First-principles data

- Ca2Ag2AlGa5 [Amm2]: DFT-r2SCAN V/N 20.1 Å^3/atom
- rhombohedral CaSb [R3m, No. 160], (112̄0) surface, film thickness 7.2 Å: DFT-PBEsol γ_surf 0.76 J/m^2
- GaAl7N8 [Fmm2], neutral Al vacancy (site 2 of 4), 48-atom cell: r²SCAN+D4 (remark: doubtful: the moment doesn't fit the electron count, so bands are partly filled on this k-mesh) total spin magnetic moment of the cell 2.778 μ_B, max. atomic spin moment ms 0.417 μ_B
- hexagonal PbSn₂Ti₃Zr₃ [P6̄2m, No. 189]: DFT-r2SCAN heat of formation -0.42 eV atom⁻¹